{"compound": "zircon-type ZrSiO4", "system": "Ta replacing Zr", "method": "DD-RSH-CAM", "remark": "this method missed its lab check on levels", "emission width at 300 K (hole capture at charge 0) [eV]": 0.75}